Si0.5Ge0.5(100)-(2×1), with one H on each dimer atom, then modified (H replaced by F: 4.9 per nm²), recoil ejection of SiF2 from the surface, kick along the outward normal to the group SiF2 as a whole, which has 2 Si-Si bonds to the surface and whose Si lies 3.01 Å below the highest atom, 1.22 nm² cell at 0 K by r2SCAN molecular dynamics (remark: not checked against measurements; the threshold for a recoil of one of its atoms alone could be quite different) → critical recoil energy 5.36 eV, ratio of threshold recoil energy to frozen-atom removal energy 1.44
Si(111), with one H on each top Si atom, then modified (H replaced by Br: 0.9 per nm²), recoil ejection of SiBr from the surface, kick along the outward normal to the group SiBr as a whole, which has 3 Si-Si bonds to the surface and whose Si lies 2.26 Å below the highest atom, 1.15 nm² cell at 0 K by r2SCAN molecular dynamics (remark: this method missed its lab check on differences between elements' cohesive energies; a weaker kick already tears the group apart; the threshold for a recoil of one of its atoms alone could be quite different) → critical recoil energy 18.3 eV, ratio of threshold recoil energy to frozen-atom removal energy 2.90
ruthenium (0001) (clean starting surface, added oxygen coverage 15.9 nm⁻²), recoil ejection of O from the surface, kick along the outward normal to the O atom, which has 3 O-Ru bonds to the surface and is outermost, 0.76 nm² cell at 0 K by r2SCAN molecular dynamics (remark: this method missed its lab check on differences between elements' cohesive energies) → critical recoil energy 4.76 eV, ratio of threshold recoil energy to frozen-atom removal energy 1.04
copper (100) (clean starting surface, added chlorine coverage 1.0 nm⁻²), recoil ejection of CuCl from the surface, kick along the outward normal to the group CuCl as a whole with ligands that it shared with its neighbours, which has 8 Cu-Cu and 3 Cl-Cu bonds to the surface and whose Cu lies 1.67 Å below the highest atom, 1.01 nm² cell at 0 K by r2SCAN molecular dynamics (remark: this method missed its lab check on differences between elements' cohesive energies; the threshold for a recoil of one of its atoms alone could be quite different) → critical recoil energy 4.97 eV, ratio of threshold recoil energy to frozen-atom removal energy 0.97
bare a-Al2O3, recoil ejection of O from the surface, kick along the outward normal to the O atom, which has 3 O-Al bonds to the surface and lies 0.71 Å below the highest atom, 1.11 nm² cell at 0 K by r2SCAN molecular dynamics (remark: not checked against measurements; a learned potential made the glass) → critical recoil energy 11.9 eV, ratio of threshold recoil energy to frozen-atom removal energy 1.29
initially bare MgO(100), then modified (O replaced by 2 F: 5.7 per nm²), recoil ejection of F from the surface, kick along the outward normal to the F atom, which has 3 F-Mg bonds to the surface and is outermost, 1.41 nm² cell at 0 K by r2SCAN molecular dynamics (remark: not checked against measurements; the fragment may still share charge with the slab where its flight was stopped) → critical recoil energy 9.90 eV, ratio of threshold recoil energy to frozen-atom removal energy 1.29
molybdenum (100) (clean starting surface, added chlorine coverage 10.1 nm⁻²), recoil ejection of Cl from the surface, kick along the outward normal to the Cl atom, which has 2 Cl-Mo bonds to the surface and is outermost, 0.79 nm² cell at 0 K by r2SCAN molecular dynamics (remark: this method missed its lab check on differences between elements' cohesive energies; the fragment may still share charge with the slab where its flight was stopped) → critical recoil energy 3.79 eV, ratio of threshold recoil energy to frozen-atom removal energy 0.98